First-principles data

Within PBEsol, a (100) film of Ru2Co3 (about 11 Å thick ({211} on the underlying cubic axes), with Fe for the outermost Ru) (remark: doubtful) is found to have a nearest-neighbor distance averaged over all atoms of 2.425 Å, a thickness between the outermost atoms of 9.717 Å and a nearest-neighbor distance between a substituted site and the rest of the film of 2.335 Å. O_{N} in Al2NP in P-4m2 (on 1 of 8 sublattice sites) was studied in WC (remark: doubtful: it includes the strain energy of another functional's geometry), where its ΔE_sub equals -1.76 eV. the Mn2Ni4Zn3(100) surface in C2/m (film thickness 11.2 Å) was studied in LDA, where its net spin moment equals 0.89 Bohr magnetons per atom. CuZnBi in F-43m was studied in LDA (remark: doubtful: it includes the strain energy of another functional's geometry), where its formation energy equals 0.14 eV atom⁻¹. Ba4PI5 in C2/m was studied in PET-OMAD-S (machine-learned potential), where its bulk modulus equals 13 GPa. Sc2Te3 in R-3c was studied in HSE06, where its computed E_g equals 1.06 eV. Ru3PtNi3Ge4 in P3m1 was studied in PBEsol, where its N(E) within ~0.4 eV of E_F equals 0.723 states/eV per atom. Within r2SCAN, BeCd3Zn2Te6 in P1 is found to have an a of 4.382 Å, a unit-cell parameter b of 7.271 Å and a lattice parameter c of 11.74 Å. ZrTi2Nb3Ni9 in P1 was studied in r2SCAN, where its calculated density equals 8.236 g cm⁻³, its nearest-neighbor distance averaged over all atoms equals 2.498 Å, its a equals 5.971 Å, its unit-cell parameter b equals 5.984 Å, its lattice parameter c equals 7.015 Å and its average distance between Nb and its 12 nearest neighbours equals 2.684 Å. Ag_{Mn} in MnFe2Al in I4/mmm (on 1 of 8 sublattice sites) was studied in PBEsol (remark: doubtful: the moment doesn't fit the electron count, so bands are partly filled on this k-mesh), where its total spin moment per cell equals 2.872 μB and its highest spin moment of any atom equals 2.222 μB. A neutral C interstitial in Y5C in R-3m (24-atom cell) was studied in r2SCAN, where its largest host-atom relaxation distance equals 0.196 Å. Within PBEsol+DMFT, Zr_{Sn} (q = 0) (site 1 of 4) in ZrMn6AlSn5 in P-6m2 (supercell of 39 atoms) is found to have a largest local d moment surviving at long times in the paramagnet of 2.239 μB and a maximum short-time (τ = 0) d-shell moment of 2.810 μB. Mn2FeCo in Pmm2 was studied in HSE06, where its N(E) within ~0.4 eV of E_F equals 0.712 states/eV per atom. The (001) surface of In4GaTe5 in Immm (10.8 Å film) was studied in HISS, where its computed E_g equals 0.00 eV. Within HSE06, the (010) surface of BaCaZn in C2/m (8.8 Å film) is found to have an electron work function of 2.48 eV. Within r2SCAN, Co21Ni2Pt in Immm is found to have a formation energy of -0.02 eV atom⁻¹.